Simulation summary

| Formula | Space group | Functional | Remark | Result |
|---|---|---|---|---|
| BeHg3Te3S | R3m | SevenNet-0 (machine-learned potential) | - | highest Γ-point phonon frequency of the simulation cell 461.6 cm⁻¹; energy relative to the composition-weighted average of BeHg₃Te₄ and BeHg₃S₄ in their P4̄3m forms 10.36 meV/atom |
| Ag₃CuO₄ | Fmmm, orthorhombic | HSE06 | doubtful: it relaxed to a cell whose proportions differ from the given one's by over 8% | highest Γ-point phonon frequency of the simulation cell 639.8 cm⁻¹; energy relative to the composition-weighted average of AgO and CuO in their P42/mmc forms -88.29 meV/atom |
| TaZr₃Si₄C₈ | P1, triclinic | SevenNet-l3i5 (machine-learned potential) | - | highest Γ-point phonon frequency of the simulation cell 812.5 cm⁻¹; energy relative to the composition-weighted average of TaSiC₂ and ZrSiC₂ in their Cm forms -18.78 meV/atom |
| Rh₄Mn₄ZrHf₃Ge₄ | P4̄3m, cubic | SevenNet-l3i5 (machine-learned potential) | - | highest Γ-point phonon frequency of the simulation cell 232.5 cm⁻¹; energy relative to the composition-weighted average of ZrMnRhGe and HfMnRhGe in their F4̄3m forms -0.974 meV/atom |